Computed values

1. the reaction SiH4* + F* → SiH3* + HF* on Si-terminated tetragonal MoSi2(112) precovered with 9.7 F per nm², 1.24 nm² cell: rev-vdW-DF2 (remark: not checked against measurements; the surface itself rearranges; may include a further rebuilding of the surface) reaction energy relative to isolated adsorbed species, without coadsorbate interactions 0.71 eV
2. non-crystalline As<sub>2</sub>Se<sub>3</sub>, reaction As-Se + HCl → As-Cl + H-Se of one molecule with one As-Se bond, attack at As 3-fold coordinated by Se, leaving Se 2-fold coordinated by As with a 88° bond angle, one 2.43 Å bond chosen for low TS and product energies: r²SCAN+rVV10 (remark: this method missed its lab check on reaction energies; a learned potential made the glass) energy of reaction from the separated gas molecule and glass, negative when energetically favored -0.27 eV
3. reaction CHCCHCHCC* + O* → CCCHCHCC* + OH* on the Rh(100) surface: r²SCAN+rVV10//rev-vdW-DF2 (remark: not checked against measurements) reaction energy relative to isolated adsorbed species, without coadsorbate interactions 0.03 eV
4. non-crystalline CaMgSi<sub>2</sub>O<sub>6</sub>, reaction Mg-O + HF → Mg-F + H-O of one molecule with one Mg-O bond, at one representative 1.97 Å Mg–O bond, attacked Mg coordinated by 4 O, leaving O by 1 Si and 2 Mg at 112° and 125° to that bond: r²SCAN on r²SCAN+rVV10 geometries (remark: the same calculation in r2SCAN+rVV10 missed its lab check on reaction energies; a learned potential made the glass; other bonds change too; the search is unsure in glasses with a metal; the molecule falls apart with no barrier; the attacked bond doesn't fully break) energy of reaction from the separated gas molecule and glass, negative when energetically favored -0.24 eV
5. non-crystalline TeO<sub>2</sub>, reaction Te-O + NH3 → Te-NH2 + H-O of one molecule with one Te-O bond, averaged over 3 representative bonds: PBE0-D3(BJ) on r²SCAN+rVV10 geometries (remark: the same calculation in r2SCAN+rVV10 missed its lab check on reaction energies; a learned potential made the glass; many such bonds gave no path; at some sites the attacked bond doesn't fully break; at some sites the search may have missed a lower form) energy of reaction from the separated gas molecule and glass, negative when energetically favored 0.92 eV
6. splitting of adsorbed CH into adsorbed carbon and adsorbed H on Al-terminated NiAl(100): RPBE//rev-vdW-DF2 (remark: not checked against measurements) reaction energy relative to isolated adsorbed species, without coadsorbate interactions 0.04 eV
7. reaction Zr(CH3CH(CH2)CH3)Cl3* + H* → ZrCl3* + CH3CH(CH3)CH3* on Al-terminated D023-ZrAl3(110): optB88-vdW//rev-vdW-DF2 (remark: this method puts whole depositions too far uphill) reaction energy relative to isolated adsorbed species, without coadsorbate interactions 0.18 eV
8. NO_ads → N_ads + O_ads on the (100) surface of iridium: optB88-vdW//rev-vdW-DF2 (remark: not checked against measurements) reaction energy relative to isolated adsorbed species, without coadsorbate interactions -0.66 eV
9. the reaction Al(iPr-amd)(C2H5)2* → Al(iPr-amd)(C2H5)* + C2H5* on Al/Cu-terminated η2-CuAl(001) (axes b < c < a), iPr-amd: N,N'-diisopropylacetamidinate: rev-vdW-DF2 (remark: this method puts whole depositions too far uphill) reaction energy relative to isolated adsorbed species, without coadsorbate interactions -1.22 eV
10. a-SiOC (9 at.% C, H-free, Si<sub>42</sub>C<sub>10</sub>O<sub>64</sub> supercell), reaction Si-C + HCl → Si-Cl + H-C of one molecule with one Si-C bond, averaged over 3 representative bonds: rev-vdW-DF2 on r²SCAN+rVV10 geometries (remark: the same calculation in r2SCAN+rVV10 missed its lab check on reaction energies; the glass is a bond-switching model) energy of reaction from the separated gas molecule and glass, negative when energetically favored 1.64 eV
11. reaction [CH3][N]1[SiH]2[N]([CH3])[C]12[CH3]* → [CH3][N]1[Si]2[N]([CH3])[C]12[CH3]* + H* on Co(0001): optB88-vdW//rev-vdW-DF2 (remark: not checked against measurements) reaction energy relative to isolated adsorbed species, without coadsorbate interactions -0.24 eV
12. P2O5-SiO2 glass with an atomic ratio Si:P of 8:1 (model composition Si<sub>32</sub>P<sub>4</sub>O<sub>74</sub>), reaction Si-O + H2S → Si-SH + H-O of one molecule with one Si-O bond, single typical site: bond length 1.62 Å, Si under attack with 4 O neighbors, departing O with 2 Si neighbors and a bond angle of 141°: r²SCAN+rVV10 (remark: this method missed its lab check on reaction energies; the glass is a bond-switching model; other bonds change too) energy of reaction from the separated gas molecule and glass, negative when energetically favored 1.56 eV